Calculated properties

According to a mean-field microkinetic model on RPBE//rev-vdW-DF2 (worse than guessing on published processes), thermal ALD of Rh on Rh(211) using Rh(EtCp)(COD) followed by O2 (doses: 10 Pa for 2 s then 100 Pa for 10 s, with 5 s purges, cod: 1,5-cyclooctadiene) (remark: this model missed its lab check; depends on steps whose barriers are unknown; every site acts as a step edge in the model; the precursor already loosens a ligand as it lands; the model has no sink for the precursor's carbon, so any that stays limits growth; crowding rests on a rough rule; saturation is unsure, as dense layers rebuild the surface; no growth of Rh, with solid RhO2 favoured; that may be false, as this functional puts deposition too far uphill) has a net Rh growth per cycle at 200 °C of 0.00 atoms/nm² and a net Rh growth per cycle at 300 °C of 0.00 atoms/nm².